Computed values

## cubic SrTiO3 [Pm-3m], interstitial Co
the study of a defect in HSE06 (with r²SCAN's lattice and size correction) results
HSE06 energy separation between the deepest defect level and the nearest band edge: 1.38 eV

## TiSnO4 [#65], Cr_Ti
r²SCAN, against HSE06's band edges results
depth of the donor charge transition level from the CBM: 2.34 eV
acceptor charge transition level referenced to the VBM: 1.74 eV
deepest defect level measured from the nearest band edge: 1.67 eV